{"formula": "Ag2ZrCl6", "sg": "No. 148", "xc": "PBEsol", "volume [Å³/atom]": 24.5}
{"formula": "TaGe", "sg": "Fdd2", "xc": "r²SCAN+SOC", "density of states within about 0.4 eV of the Fermi level [states/eV per atom]": 0.749}
{"formula": "AlN", "sg": "F-43m", "case": "-1.5% uniaxial strain along [111]", "measured": "unstrained AlN (zincblende, F-43m): band gap = 5.4 eV (indirect)", "xc": "PBE0", "computed band gap [eV]": 5.20}
{"formula": "HfNi6Sn", "sg": "No. 123", "xc": "r2SCAN", "lattice constant a [Å]": 3.697, "lattice constant c [Å]": 7.353, "density [g/cm³]": 10.73, "mean distance to the nearest neighbour [Å]": 2.606}